Computed values

compound	space group	theory	remark	lowest optical phonon at the zone centre (negative if imaginary) [cm⁻¹]
Mn<sub>2</sub>SrSb<sub>2</sub>	P-3m1	DFT-PBEsol	not the ground state	24.86